AcO₄V (P2₁/c, No. 14), temperature: 600, mass of: Ac, mass: 138.9; Boltzmann equation in r2SCAN, with Ac's mass set to 138.9; mean lattice thermal conductivity at 600 K by the Boltzmann equation in r2SCAN, with one element's mass changed: 1.57 W/(m K); lattice thermal conductivity in its best direction at 600 K by the Boltzmann equation in r2SCAN, with one element's mass changed: 1.83 W/(m K); lattice thermal conductivity in its worst direction at 600 K by the Boltzmann equation in r2SCAN, with one element's mass changed: 1.41 W/(m K); ratio of the best direction's lattice thermal conductivity to the worst's at 600 K by the Boltzmann equation in r2SCAN, with one element's mass changed: 1.29; mean lattice thermal conductivity with one isotope of each element at 600 K by the Boltzmann equation in r2SCAN, with one element's mass changed: 1.57 W/(m K); mean width of the phonons, as a share of their frequency, at 600 K by the Boltzmann equation in r2SCAN, with one element's mass changed: 5.30 %